Calculated properties

With DD-RSH-CAM, we obtain for a Co-for-Ti substitution (CoTi) in rutile O₂Ti (remark: not converged with the cell's size; less sure for a partly filled d or f shell; this method missed its lab check) a (2−/3−) charge transition level above the VBM of 2.99 eV and a (2−/3−) charge transition level below the CBM of 1.13 eV. With PBEsol on HSE06 geometries, we obtain for an N vacancy (charge +3; 3.3 Å into the Al0.25Ga0.75N from the interface at the N face (000-1) of Al0.25Ga0.75N; nearest its centre are Al at 2.2 Å, Ga at 2.3 Å and Ga at 2.3 Å) in a stack of Si3N4 on the polar faces of Al0.25Ga0.75N (remark: atoms' shifts narrowly missed their lab check; one small model of the interface) an initial-state contribution to the defect-induced N 1s binding-energy shift ΔE_B of an individual atom 3.1 Å from the defect center (algebraically higher of 2 distinct shifts at that distance) of 1.27 eV, an initial-state N 1s binding-energy shift caused by the defect (one atom 3.2 Å from the defect's centre, the 4th highest in value of 4 sorts there) of 0.65 eV, an initial-state ΔBE(N 1s) due to the defect (single atom, 3rd highest ΔBE of 4 site types 3.2 Å from defect center) of 1.07 eV, a defect-induced initial-state N 1s core-level shift averaged over 2 atoms at 3.2 Å from the defect centre, 2nd highest of the 4 groups at that distance of 1.15 eV, an initial-state contribution to the defect-induced N 1s binding-energy shift ΔE_B of an individual atom 3.2 Å from the defect center (algebraically largest of 4 distinct shifts at that distance) of 1.23 eV and a defect-induced N 1s BE shift without final-state effects (one atom 3.3 Å from the defect center, lower signed value of the 2 site types there) of 0.69 eV. Calculations on IrAl (CsCl prototype), Σ3 (112)[11̄0] symmetric tilt grain boundary, Cl on Ir site (substitutional at the most compressed Ir site, one solute per 0.88 nm²) with r2SCAN (remark: not checked against measurements) yield a segregation energy from substitutional solution in the IrAl bulk (negative when the solute is bound) of -0.35 eV. Calculations on a-In-Zn-O (In:Zn = 1:1) containing an H_i defect (realization no. 3 of the 162-atom cell) with HSE06 (relaxed in HSE06) + transition-state theory with r²SCAN prefactors (remark: a learned potential made the glass; the activation energy is too high, to judge by measurements) yield a defect diffusivity at 100 °C in charge state +1, as log10(D in cm²/s) of -15.6 and a defect diffusivity at 200 °C in charge state +1, as log10(D in cm²/s) of -12.6. Calculations on gaseous MnCp(CO)(N2) (name: carbonyl(cyclopentadienyl)(dinitrogen)manganese) with G0W0@ωB97X-D3(BJ)//ωB97X-D3(BJ) (remark: not checked against measurements; a ground state's spin is unsure) yield an ionization energy of occupied level 19, counted from the highest, degenerate levels grouped of 18.0 eV, an ionization energy of occupied level 20, counted from the highest, degenerate levels grouped of 18.1 eV, an ionization energy of occupied level 21, counted from the highest, degenerate levels grouped of 18.1 eV, an ionization energy of occupied level 22, counted from the highest, degenerate levels grouped of 19.8 eV, an ionization energy of occupied level 23, counted from the highest, degenerate levels grouped of 22.6 eV and an ionization energy of occupied level 24, counted from the highest, degenerate levels grouped of 27.1 eV. With r2SCAN, we obtain for GaAs (F-43m) with Hf on 3.12% of the Ga sites (6.9×10²⁰ cm⁻³) (periodic array of neutral dopants, at the undoped r2SCAN lattice, no spin-orbit coupling) (remark: not checked against measurements; dopant states pin the Fermi level, so the carrier count is an estimate) a conduction band energy at the L point with respect to the CBM in the pristine host of 0.409 eV and a L-valley energy relative to the conduction band edge (doped minus undoped) of -0.009 eV. Calculations on a wurtzite-phase ZnO(0001) layer between two tantalum (110) contacts held at the same potential (8 cation planes thick, bcc Ta strained to fit the film, single domain, planes counted from the interface that the polarization points away from) with r²SCAN+rVV10 (remark: not checked against measurements; an electrode reconstructed; an interface reacted) yield a Bader charge averaged over the cations in cation plane 7 of 1.02 e and a Bader charge averaged over the cations in cation plane 8 of 0.26 e. Calculations on a Si dangling bond (backed by two Si and one Ge, a model of the Pb1 centre) near the interface of SiO2 on Si0.75Ge0.25(001) strained to Si (1.0 Å into the Si0.75Ge0.25 from interface 1, total charge 0, reaction: Si-H + HCl → Si-Cl + H2) with r²SCAN+rVV10 + transition-state theory with a kT/h prefactor (remark: one path at one site in one model; not checked against measurements) yield a log10 of the ZPE-corrected forward rate constant in s⁻¹ at 125 °C of -0.7, a log10 of the ZPE-corrected forward rate constant in s⁻¹ at 400 °C of 5.1, a log10(k_rev/s⁻¹) with zero-point energy correction at 125 °C of 1.6 and a log10(k_rev/s⁻¹) with zero-point energy correction at 400 °C of 6.5.